{"compound": "CuSrAs", "space_group": "P63/mmc", "method": "optB88-vdW", "remark": "without LO-TO splitting", "highest zone-center phonon [cm-1]": 204}
{"compound": "columbite-type SnO2", "method": "MACE-MPA-0 (machine-learned potential)", "lowest optical phonon at the zone centre (negative if imaginary) [cm⁻¹]": 133.3}
{"compound": "CaAg2Ga4", "space_group": "I4/mmm", "method": "r2SCAN meta-GGA", "volume [Å³/atom]": 19}
{"compound": "InSc5N6", "space_group": "P-3m1", "method": "B3PW91", "theoretical smallest direct gap [eV]": 2.706}
{"compound": "Cu6RhPt", "space_group": "P4/mmm", "method": "AM05", "volume [Å³/atom]": 12}
{"compound": "LuTaS4", "space_group": "C2/c", "method": "SevenNet-0 (machine-learned potential)", "shear modulus (Hill average) [GPa]": 20.64, "Young's modulus (Hill average) [GPa]": 55.14, "Poisson's ratio (Hill average)": 0.336, "longitudinal speed of sound in a polycrystal [km/s]": 3.639, "transverse speed of sound in a polycrystal [km/s]": 1.810, "elastic Debye temperature [K]": 218.2}
{"compound": "SnAu2Ni2Ag", "space_group": "Imm2", "method": "r2SCAN+rVV10", "volume [Å³/atom]": 16}
{"compound": "CaNb2Ru3", "space_group": "P4/mmm", "method": "HSE06 hybrid DFT", "theoretical band gap [eV]": 0.0}